When NaIn2Br3 in Immm (Imm2 order) is calculated with SevenNet-l3i5 (machine-learned potential), the volume per atom is 35.0 Å3/atom.